With r²SCAN, we obtain for Fe3K2Se4 (Ibam) a density of 4.23 g cm⁻³, an energy relative to competing phases of 10 meV per atom and a cohesive energy E_c of 3.68 eV/atom.
With GGA-PBE, we obtain for RbMnF4 (P21/c) a density of 3.63 g cm⁻³, an energy relative to competing phases of -9 meV per atom and a cohesive energy E_c of 4.19 eV/atom.
With GGA-PBE, we obtain for WBeB (P4/nmm) a density of 11.82 g cm⁻³, an energy relative to competing phases of 10 meV per atom, a cohesive energy E_c of 6.43 eV/atom and a density of states at the Fermi level of 0.27 per eV per atom.
Calculations on Ir3La2Ge5 (Ibam) with r²SCAN yield a density of 10.67 g cm⁻³, an energy relative to competing phases of -11 meV per atom, a cohesive energy E_c of 5.70 eV/atom and a density of states at the Fermi level of 0.36 per eV per atom.
Calculations on IrAsTe (Pmn21) with r2SCAN+D4 yield a density of 10.69 g cm⁻³ and an energy relative to competing phases of 30 meV per atom. Experiment gives IrAsTe (pyrite-type derivative) a density of 11.19 g/cm³ (298 K, X-ray density).
Calculations on K2Cs2OF2 (Cmmm) with r²SCAN yield a density of 3.64 g cm⁻³ and a cohesive energy E_c of 3.21 eV/atom.
Calculations on InCs6As3 (P21/m) with GGA-PBE yield a density of 4.42 g cm⁻³ and a cohesive energy E_c of 1.94 eV/atom.
With r²SCAN, we obtain for Zr2NiP (P21/m) a density of 6.37 g cm⁻³, an energy relative to competing phases of 165 meV per atom, a cohesive energy E_c of 5.77 eV/atom and a density of states at the Fermi level of 0.55 per eV per atom.
Calculations on MoGd2O4N (C2/m) with GGA-PBE yield a density of 7.32 g cm⁻³ and a cohesive energy E_c of 6.48 eV/atom.
Calculations on V2RuRh (Pmmm) with r²SCAN yield a density of 9.42 g cm⁻³, an energy relative to competing phases of 0 meV per atom, a cohesive energy E_c of 5.65 eV/atom and a density of states at the Fermi level of 0.47 per eV per atom.
With r2SCAN+rVV10, we obtain for Na2Be2GeSe (Pmma) a density of 3.14 g cm⁻³ and a cohesive energy E_c of 3.17 eV/atom.
With r²SCAN, we obtain for Ba2LaI7 (R-3m) a density of 2.88 g cm⁻³, an energy relative to competing phases of 101 meV per atom and a cohesive energy E_c of 3.54 eV/atom.
Calculations on FeCuSrF7 (C2/c) with r²SCAN yield a density of 3.96 g cm⁻³, an energy relative to competing phases of 47 meV per atom and a cohesive energy E_c of 4.49 eV/atom.
Calculations on IrSrO4 (P2/c) with r²SCAN yield a density of 6.75 g cm⁻³, an energy relative to competing phases of 40 meV per atom and a cohesive energy E_c of 4.97 eV/atom.
With r2SCAN+rVV10, we obtain for HgCs4As2 (R-3m) a density of 4.52 g cm⁻³, an energy relative to competing phases of -79 meV per atom and a cohesive energy E_c of 2.00 eV/atom.
Calculations on PbSiO3 (P21/c) with r²SCAN yield a density of 6.08 g cm⁻³, an energy relative to competing phases of 27 meV per atom and a cohesive energy E_c of 5.54 eV/atom. Measurements on PbSiO3 (alamosite, P2/c) find a density of 6.5 g/cm³.